W in No. 229, ordered alloy with vanadium at a site fraction x = 1/16 on the tungsten sublattice, neutral W$_{15}$V supercell, space group Pm-3m by DFT (r2SCAN) → mean lattice constant a (of the host's cell) 3.156 Å